DFT results

| compound | symmetry | system | theory | remark | result |
|---|---|---|---|---|---|
| V4C3N | Pm-3m | neutral vacancy on the vanadium sublattice (next to 4 C and 2 N), supercell size: 32 atoms, reference: pure elements | MACE-MPA-0 (machine-learned potential) | - | defect formation energy 3.6 eV |
| HfZrCN | Pmn21 | - | MACE-MPA-0 (machine-learned potential) | - | bulk modulus B 252 GPa |
| (10-11)-oriented hcp cadmium surface | - | film thickness 9.5 Å | LDA | doubtful: the cells may differ in a second way, such as a distortion that only some of them made, so their differences needn't come from the stated change | density of electronic states g(E) within roughly 0.2 eV on either side of the Fermi level 0.275 states/eV per atom |
| Ge2CO2 | I-4m2 | - | LAK | doubtful: differences from other cells or methods may come from unequal k-meshes, smearings or other settings | me* 0.29 m0 |
| (11-20)-oriented ZrRuN2 surface | R-3m | film thickness 8.3 Å | PBE | - | mean nearest-neighbour distance 2.134 Å; film thickness measured between the outermost atomic centers 6.538 Å; shortest interatomic distance 2.098 Å |
| H4MgCdO4 | C2/m | - | SevenNet-l3i5+D3(BJ) (machine-learned potential) | - | atomic volume 9 Å³ per atom |
| (001)-oriented MgPb surface | Pmma | film thickness 10.7 Å | LDA | - | calculated bandgap energy 0.0 eV |
| (100)-oriented FeNiB2 surface | Pmn21 | film thickness 9.2 Å | WC | doubtful | density of electronic states g(E) within roughly 0.2 eV on either side of the Fermi level 0.418 states/eV per atom |